Formula, Symmetry, System, Method, Remark, Result
"In-Ga-Zn oxide (amorphous, 4:2:3 metal atomic ratio)", -, "O atom (bonded to 3 In and 1 Ga; 3.94 Å from the defect) (the higher in coupling of 2 such) at an O vacancy holding two H (charge +2; as one H on metal and a hydroxyl; the missing O was bonded to 4 In; nearest metals In at 2.1 Å, In at 2.3 Å, In at 2.6 Å, In at 2.6 Å and In at 3.3 Å)", HSE06 on r2SCAN geometries, such values missed their lab check; a learned potential made the glass, electric quadrupole coupling constant C_Q of the O-17 nucleus 1.59 MHz
amorphous SiO2 with 4.1 OH per nm², -, "C atom (in a molecule with no bond to the surface; bonded to H and 2 N; C-N 1.32 to 1.36 Å) of intact adsorbed 1,2,4-triazole, coverage 0.69 per nm²", HSE06 ΔSCF on r2SCAN+rVV10 geometries, "not checked against measurements; one small patch, and a learned potential made the glass; the surface is metastable, as it has a lower form", "core-level C 1s binding-energy shift (relative to C bonded to H and 2 N in gaseous triazole, 1.32 and 1.36 Å from its heavy neighbours) 0.22 eV"
"ZrF4 (β polymorph), (100) surface", -, "reaction ZrCl* + F* + SiCl4(g) → ZrCl2* + SiFCl3(g) at a top Zr atom (originally bonded to 6 F), 1.54 nm² slab cell", ωB97M-V//r2SCAN+rVV10, not checked against measurements, reaction energy of the ligand's uptake -0.20 eV
isolated cobalt adatom on the (110) surface of tantalum subjected to 3% tensile biaxial strain, -, -, r2SCAN+rVV10, this method missed its lab check on metal adatoms; functionals disagree on its spin, adsorption energy relative to the free atom (negative = bound) -4.675 eV
alpha-aluminium oxide, -, "Fe_i center, charge 0, spin 1, about S6 symmetry, nucleus: Al with 6 O at 1.87 to 2.05 Å and 1 Fe at 2.13 Å, 2.13 Å from the atom with the most spin, mean of 2 alike", DD-PBE0 on HSE06 geometries, -, ²⁷Al C_Q -10.8 MHz; integrated spin magnetization in the atom's Voronoi volume -0.032 electrons
gaseous SiF2(OEt), -, name: ethoxodifluorosilicon, ωB97M-V//ωB97X-D3(BJ), -, Si 3s contribution to the orbital occupied by the extra electron at the optimized anion geometry 40 %; Si 3p contribution to the orbital occupied by the extra electron at the optimized anion geometry 36 %; F 2p contribution to the orbital occupied by the extra electron at the optimized anion geometry 13 %; root-mean-square (RMS) radius of the orbital occupied by the extra electron in the geometry-optimized anion 1.6 Å
perovskite-structured PbTiO3, -, "(001) film at +3% biaxial strain, space group Pmc21, pseudocubic axes a ≤ b, single domain at 0 K and fixed strain", PBEsol, "the same calculation in r2SCAN+rVV10 missed its lab check; functionals give different space groups; the cell is polar, so this may be a frozen ferroelectric's response", through-thickness large-signal dielectric constant κ for a ±1 MV/cm field swing 82.9; through-thickness polarization induced by a 1 MV/cm field 7.25 μC/cm2; dielectric energy storage density under a field of 1 MV/cm perpendicular to the film 3.57 J/cm³
Mo, Im-3m, Ge on Mo's site, PBEsol, this method missed its lab check, "hydrostatic strain-induced shift in formation energy at ΔV/V = -1.5% -44 meV; hydrostatic strain-induced shift in formation energy at ΔV/V = +1.5% 37 meV; strain-induced change in formation energy, (110) biaxial strain of -2% -79 meV; strain-induced change in formation energy, (110) biaxial strain of +2% 40 meV; ΔE^f (σ ∥ [100], ε = -1%) -20 meV; ΔE^f (σ ∥ [100], ε = +1%) 7 meV"
bare (111)-oriented copper surface, -, "N atom (bonded to 2 H and C, and to Cu of the surface) of intact adsorbed BuNH2, coverage 1.14 × 10¹⁴ cm⁻²", PBEsol ΔSCF on r2SCAN+rVV10 geometries, "its lab check passed, but had no case like this", N 1s XPS peak position on a Fermi-referenced binding-energy scale calibrated with one measured line 399.74 eV
a free-standing (-111) film of 6 cation layers cut from monoclinic (P21/c) HfO2, -, "bare, doped with 2 Dy for Hf and 1 O vacancy per 44 Å² cell, dopants in the second cation layer", one-shot HSE06 on r2SCAN+rVV10 orbitals and geometries, the same calculation in r2SCAN+rVV10 missed its lab check, segregation energy from the film's middle (negative if favorable) -0.314 eV per Dy
"hcp Ru asymmetric GB, 35°, (7 -9 2 13)/(-5 -1 6 17)", -, -, r2SCAN, -, "excess volume divided by interface area, δV 0.29 Å; minimum Ru-Ru internuclear distance 2.30 Å"
diamond cubic elemental silicon, -, "C_i–S_Si, charge +1, spin 1/2, about Cs symmetry, nucleus: Si with 1 C at 1.89 Å and 3 Si at 2.35 to 2.43 Å, 1.89 Å from the atom with the most spin", PBEsol on HSE06 geometries, another electronic state than HSE06's; the isotropic part lacks core polarization, Si-29 contact hyperfine constant 4.30 MHz; b(²⁹Si) (A∥ = a + 2b) 0.68 MHz
Ca1 Ir3 Si7, R-3c, r2SCAN lattice parameters and atomic positions, r2SCAN with spin–orbit coupling + Boltzmann transport with a constant relaxation time, the same calculation in r2SCAN missed its lab check on Hall coefficients for a constant mean free path, "ordinary low-field Hall coefficient R_H for B ∥ a at 295 K (negative for electrons) 5.28 ×10⁻¹⁰ m³/C; initial slope dρ_H/dB of the ordinary Hall resistivity at 295 K for B ∥ c (negative if electron-like) 7.59 ×10⁻¹⁰ m³/C; ordinary ⟨R_H⟩ (295 K, B → 0, orientation average) 6.05 ×10⁻¹⁰ m³/C"
intermediate in the gas-phase ligand-exchange reaction WO2Cl2 + AlH3 → WH(O)2Cl + AlH2Cl, -, "2S+1 = 1, both reactant-side and product-side bonds present", ωB97M-V//ωB97X-D3(BJ), not checked against measurements, enthalpy change from the free reactants at 298 K -92.6 kJ mol⁻¹
gas-phase reaction MoCl4(PMe3)2 + SiH4 → MoHCl3(PMe3)2 + SiH3Cl, -, -, transition-state theory on r2SCAN-D4//PBE0-D3(BJ), not checked against measurements; oxidative addition wasn't searched, log10 of the effective first-order rate constant in s⁻¹ for 100 Pa of coreactant at 200 °C -14.7; log10 of the effective first-order rate constant in s⁻¹ for 100 Pa of coreactant at 300 °C -11.9; log10 of the effective first-order rate constant in s⁻¹ for 100 Pa of coreactant at 400 °C -9.9
the reaction WOF3* → WF3* + O* on W(110), -, -, harmonic transition-state theory on r2SCAN+rVV10//rev-vdW-DF2, "the same calculation in rev-vdW-DF2 missed its lab check on barriers; the barrier may be too low, as DFT didn't follow the whole path", "log₁₀ of the forward rate constant k_f (s⁻¹) at 200 °C 5.6; log₁₀ of the forward rate constant k_f (s⁻¹) at 300 °C 6.8; log₁₀ of the forward rate constant k_f (s⁻¹) at 400 °C 7.7; common logarithm of the rate constant of the back reaction in s⁻¹ per site, at 300 °C and unit coverages 1.8"
SiCl2F2_ads → SiCl2F_ads + F_ads on silicon-terminated NbSi2(10-12), -, -, harmonic transition-state theory on optB88-vdW//rev-vdW-DF2, the same calculation in rev-vdW-DF2 missed its lab check on barriers, "log₁₀ of the forward rate constant k_f (s⁻¹) at 200 °C 2.7; log₁₀ of the forward rate constant k_f (s⁻¹) at 300 °C 4.3; log₁₀ of the forward rate constant k_f (s⁻¹) at 400 °C 5.5; common logarithm of the rate constant of the back reaction in s⁻¹ per site, at 300 °C and unit coverages 1.2; log10 of the reactive sticking coefficient at 300 °C -8.4"
"unrelaxed (coherent) Si0.5Ge0.5(001)-(2×1) layer with the in-plane lattice of Si, −2.0% strain, H-terminated surface", -, "reaction PH3(g) + H* → PH2* + H2(g) (exchange with a surface group; the two bonds swap partners) at a surface Si atom, in-plane supercell area 2.36 nm²", HSE06-D3(BJ)//r2SCAN+rVV10, not checked against measurements; one random arrangement of the alloy, "adsorption energy before reaction, E(adsorbed) − E(separated) -0.33 eV; ΔE_rxn from the separated reactants to the separated products -0.36 eV; pre-desorption reaction energy, from separated reactants to adsorbed products -0.42 eV; desorption energy of the gas-phase product 0.06 eV"
InGaZnO4 in the amorphous phase, -, "O atom (bonded to 2 Ga and 1 Zn; 2.94 Å from the defect) at an O vacancy (charge 0; the missing O was bonded to 2 Ga and 1 Zn; nearest metals Ga at 1.6 Å, Zn at 1.6 Å, Ga at 1.7 Å, Zn at 3.1 Å and In at 3.3 Å)", r2SCAN, such values missed their lab check; a learned potential made the glass, electric quadrupole coupling constant C_Q of the O-17 nucleus 5.29 MHz; electric field gradient asymmetry parameter 0.77
surface reaction CH2C(CH2)OH_ads → CH2C(CH)OH_ads + H_ads on single-crystal Ir(111), -, -, rev-vdW-DF2, this method missed its lab check, forward activation barrier from the adsorbed reactant 0.58 eV
Gd-doped polar orthorhombic Hf0.5Zr0.5O2 (Pca2₁) with Gd on 6.25% of cation sites and charge-compensating vacancies on 1.56% of O sites, -, "(111) layer biaxially strained by -3%, one Hf15Zr15Gd2O63 quasirandom cell, no configurational averaging", r2SCAN+rVV10, -, effective CN of Gd 6.4; average bond distance of Gd to its bonded neighbors 2.273 Å; effective CN of Hf 6.7; average bond distance of Hf to its bonded neighbors 2.109 Å; effective CN of Zr 6.6; average bond distance of Zr to its bonded neighbors 2.120 Å
elementary step SiF₂I₂* + * → SiFI₂* + F* on NiSi₂(111) with Si termination, -, -, RPBE//rev-vdW-DF2, not checked against measurements, "energy change of the surface reaction, each species adsorbed on its own -0.75 eV"
the gas-phase ion-pair formation e⁻ + C2H4 → C2H3⁺ + H⁻ + e⁻, -, parent molecule: ethylene, ωB97M-V//ωB97X-D3(BJ), not checked against measurements, reaction threshold energy from thermochemistry at 0 K 12.39 eV
gas-phase dissociation AlMe(NiPr2) → AlMe + NiPr2, -, -, r2SCAN-D4//ωB97X-D3(BJ), not checked against measurements, bond dissociation energy at 0 K 2.41 eV
"thermal ALD of NiAl on Al/Ni-terminated NiAl(110) from Ni(Me-amd)2, then Al(CH3CH(CH2)CH3)3", -, "doses: 10 Pa for 2 s then 100 Pa for 10 s, with 5 s purges, Me-amd: N,N'-dimethylacetamidinate", a mean-field microkinetic model on r2SCAN+rVV10//rev-vdW-DF2 (worse than guessing on published processes), "this model missed its lab check; growth from the precursor alone may be false; the precursor already loosens a ligand as it lands; the model has no sink for the precursor's carbon, so any that stays limits growth; self-limited growth, off the film's composition, with solid C favoured; the cycles swing, perhaps falsely, and their mean is taken", net Al deposition per ALD cycle at 200 °C 0.00 atoms/nm²; net Ni deposition per ALD cycle at 200 °C 0.97 atoms/nm²
F-terminated m-HfO2(-111) (18.3 F nm⁻²), -, "reaction Hf* + 4 F* + Hacnac(g) → Hf vacancy + HfF3(acnac)(g) + HF(g) (acnac = 4-iminopent-2-en-2-olate) at a top Hf atom (originally bonded to already come out onto the surface, 6.3 Å from its site, and has 6 F), with surface reconstruction, 1.31 nm² surface cell", RPBE//r2SCAN+rVV10, "r2SCAN+rVV10 missed its lab check on which materials etch; the surface has many rebuilt forms, and lower ones may exist; the surface is metastable, as it has a lower form", ΔE_rxn per atom removed (overall reaction) 1.15 eV
appearance of Te⁺ from gas-phase TeI under electron impact (co-products: I + 2 e⁻), -, -, B2GP-PLYP-D3(BJ)//ωB97X-D3(BJ), not checked against measurements, reaction threshold energy from thermochemistry at 0 K 10.67 eV
a 4-layer stack of MoSe2 in AbA BcB AbA BcB stacking, -, "sites lettered from the bottom, anions in capitals", LDA, not checked against measurements, valence band edge E_v relative to the vacuum above the top surface -5.222 eV; conduction band minimum relative to the top vacuum level -4.362 eV
β-Si3N4(0001) with surface densities of 6.0 nm⁻² for NH2 and 6.0 nm⁻² for NH, -, "band of the bend of NH bonded to two Si (the highest in wavenumber of 4 such; one mode per cell) at the reacting site after the step N-HfCl3* + NH3 → N-HfCl2(NH2)* + HCl (earlier: HfCl4 binds at N-H and loses Cl as HCl), 1.5 nm² per periodic cell", rev-vdW-DF2, such values missed their lab check in r2SCAN+rVV10; the product may have lower forms, harmonic wavenumber 1266 1/cm
transition state for MoCl5 + HOSiH2OSiH2OH → Mo(OSiH2OSiH2OH)Cl4 + HCl in the gas phase, -, doublet path; path: proton relay through the neighboring OH; second reactant: a molecular model of a pair of neighbouring silanols; surface modeled: silica, ωB97X-D3(BJ), -, Mo···Cl separation in the bond undergoing cleavage 2.46 Å; Mayer bond order of the breaking Mo–Cl bond 0.75; H-O distance (shorter breaking bond) 1.03 Å; H-O Mayer bond order (shorter breaking bond) 0.74; H-O distance (longer breaking bond) 1.62 Å; H-O Mayer bond order (longer breaking bond) 0.11
Ga2 Lu1 Pd1, Cmcm, "r²SCAN geometry, a < c < b setting", PBEsol + Boltzmann transport with a constant mean free path, not checked against measurements, "Δρ_⊥/ρ_0 (orbital, averaged over three axes, Bλ = 100 T·nm) 1.0 %; Δρ_⊥/ρ_0 (orbital, averaged over three axes, Bλ = 1000 T·nm) 28 %; longitudinal orbital MR (three-axis average, field × mean free path = 100 T nm) 0.43 %; longitudinal orbital MR (three-axis average, field × mean free path = 1000 T nm) 12 %"
a-ZrO2/a-Al2O3 stack, -, O atom (bonded to 1 Al at 1.88 Å and 2 Zr at 2.05 to 2.14 Å; 2.8 Å from the defect's centre; 1.7 Å into the amorphous ZrO2 from the interface) at an O vacancy (charge +2; 3.1 Å into the amorphous ZrO2 from the interface) in a stack, PBEsol ΔSCF on HSE06 geometries, atoms' shifts narrowly missed their lab check; one small model of the interface; includes a wider rearrangement of the stack, O 1s core-level shift relative to the same atom in the defect-free structure 0.71 eV; ΔE_B^initial(O 1s) vs. the same atom without the defect 0.73 eV; final-state relaxation contribution to the O 1s BE shift vs. the same atom with no defect -0.02 eV